Computed values

r2SCAN+rVV10 predicts that Bi2PoTe2 [P21/m] has a volume of 35.6 Å³ per atom.

DFT (r2SCAN) gives CsAgF4 [I4/mcm] a volume of 20.7 Å³ per atom.